## huntite-type SmFe3(BO3)4
r2SCAN+U and HSE06 results
elastic constant C11: 334 GPa
elastic constant C12: 191 GPa
elastic constant C13: 112 GPa
elastic constant C33: 212 GPa
elastic constant C44: 50.5 GPa
elastic constant C14: 29.0 GPa

## monoclinic Zn2GeSiN4 [No. 4]
DFT (r2SCAN) results
elastic constant C46: -1.1 GPa

## rhombohedral MnCr2SnO6 [No. 146]
r2SCAN+U and HSE06 results
elastic constant C11: 340 GPa
elastic constant C12: 158 GPa
elastic constant C13: 134 GPa
elastic constant C33: 267 GPa
elastic constant C44: 101 GPa
elastic constant C14: -3.8 GPa

## TeSe2 [C2]
r2SCAN+rVV10 and r2SCAN results
elastic constant C11: 23.7 GPa
elastic constant C12: 10.2 GPa
elastic constant C13: 24.1 GPa
elastic constant C22: 26.9 GPa
elastic constant C23: 20.8 GPa
elastic constant C33: 80.1 GPa

## tetragonal Cu2MnGeS4 [No. 121]
r2SCAN and HSE06 results
elastic constant C11: 104 GPa
elastic constant C12: 70.8 GPa
elastic constant C13: 64.3 GPa
elastic constant C33: 101 GPa
elastic constant C44: 40.1 GPa
elastic constant C66: 43.7 GPa

## orthorhombic Ag2SbBS4 [No. 31]
DFT (r2SCAN) results
elastic constant C44: 6.0 GPa
elastic constant C55: 21.8 GPa
elastic constant C66: 14.4 GPa

## orthorhombic LaAsS3 [No. 33]
DFT (r2SCAN) results
elastic constant C11: 79.8 GPa
elastic constant C12: 35.7 GPa
elastic constant C13: 37.0 GPa
elastic constant C22: 54.5 GPa
elastic constant C23: 34.6 GPa
elastic constant C33: 82.0 GPa

## tetragonal FeTiSbO6 [No. 102]
r2SCAN+U and HSE06 results
elastic constant C11: 275 GPa
elastic constant C12: 179 GPa
elastic constant C13: 154 GPa
elastic constant C33: 445 GPa
elastic constant C44: 111 GPa
elastic constant C66: 211 GPa

## monoclinic Ge2Ta2O8(SO4) [No. 9]
DFT (r2SCAN) results
elastic constant C11: 138 GPa
elastic constant C12: 65.8 GPa
elastic constant C13: 44.6 GPa
elastic constant C22: 153 GPa
elastic constant C23: 47.8 GPa
elastic constant C33: 46.4 GPa

## monoclinic In4SiS4 [No. 9]
r2SCAN+rVV10 and r2SCAN results
elastic constant C11: 46.1 GPa
elastic constant C12: 11.3 GPa
elastic constant C13: 24.3 GPa
elastic constant C22: 41.3 GPa
elastic constant C23: 12.6 GPa
elastic constant C33: 36.7 GPa

## rhombohedral MgCo2F6 [No. 146]
r2SCAN+U and PBEsol+U results
elastic constant C15: 2.5 GPa

## orthorhombic Pr4O4(PO4)Cl [No. 31]
DFT (r2SCAN) results
elastic constant C44: 55.3 GPa
elastic constant C55: 33.1 GPa
elastic constant C66: 27.1 GPa

## trigonal MgCdS2 [No. 156]
DFT (r2SCAN) results
elastic constant C11: 86.1 GPa
elastic constant C12: 50.3 GPa
elastic constant C13: 43.3 GPa
elastic constant C33: 93.6 GPa
elastic constant C44: 16.5 GPa
elastic constant C14: -0.1 GPa

## ZnAl2Se2S2 [C2]
DFT (r2SCAN) results
elastic constant C44: 41.6 GPa
elastic constant C55: 18.4 GPa
elastic constant C66: 40.8 GPa
elastic constant C15: -1.9 GPa
elastic constant C25: -0.3 GPa
elastic constant C35: 0.4 GPa

## cubic TiFeIrAl [No. 216]
DFT (r2SCAN) results
elastic constant C11: 415 GPa
elastic constant C12: 139 GPa
elastic constant C44: 150 GPa

## NaCaBe2(BO3)2F [Cc]
DFT (r2SCAN) results
elastic constant C11: 207 GPa
elastic constant C12: 38.5 GPa
elastic constant C13: 28.8 GPa
elastic constant C22: 215 GPa
elastic constant C23: 29.5 GPa
elastic constant C33: 130 GPa